First-principles data

## PdCo2 (space group I4/mmm)
GGA-PBE results
density of states within about 0.2 eV of the Fermi level: 0.911 states/eV per atom
mean Fermi velocity: 3.589 10⁵ m/s
spin polarisation near the Fermi level: -64.33 %
largest spin moment on one atom: 1.875 μB

## LiAlO2 (space group P41212), (001) surface, 6.3 Å film
GGA-PBE results
calculated band gap: 3.82 eV

## Al2CuAg (space group P-6m2)
GGA-PBEsol results
remark: doubtful: the k-mesh, or the interpolation on it, may be too coarse
lattice constant a: 2.850 Å
lattice constant c: 8.389 Å

## AlGaO3 (10-11) (space group R-3), thickness t = 4.0 Å
optB88-vdW results
remark: doubtful: it includes the strain energy of another functional's geometry
surface energy: 1.40 J/m²

## Si2GeC (space group P-4m2)
GGA-PBEsol results
remark: doubtful: it includes the strain energy of another functional's geometry
energy of mixing from SiGe and SiC in the F-43m structure: 407.6 meV/atom

## double perovskite ReCoSr2O6
PBEsol+U results
largest spin moment on one atom: 2.421 μB

## VMoS2Te2 (space group P3m1), neutral vacant tellurium site (Va(Te)) (next to 3 Mo), 24-site supercell
DFT-LDA results
density of states within about 0.4 eV of the Fermi level: 0.542 states/eV per atom
spin polarisation near the Fermi level: -11.66 %
net spin moment of the cell: 2.716 μB
largest spin moment on one atom: 0.580 μB

## Mg3Sn (space group P63/mmc), (0001) surface, 7.7 Å film
GGA-PBEsol results
work function: 3.66 eV

## NbTiGeSi3 (100) (space group C2), thickness t = 4.2 Å
r²SCAN results
density of states within about 0.2 eV of the Fermi level: 0.445 states/eV per atom

## Zn2VAsO7 (space group Cm)
HSE results
calculated widest gap near the Fermi level: 4.170 eV
calculated gap between filled and empty levels: 4.170 eV

## SnZrTe (space group P4/nmm), neutral tin on the zirconium site (Sn(Zr)), 24-site supercell
GGA-PBE results
mean outward shift of the defect site's first shell of neighbours: 0.077 Å
largest shift of a host atom: 0.138 Å

## OsIrCu2O6 (space group R-3)
r²SCAN results
remark: doubtful: it includes the strain energy of another functional's geometry
formation energy: -0.78 eV per atom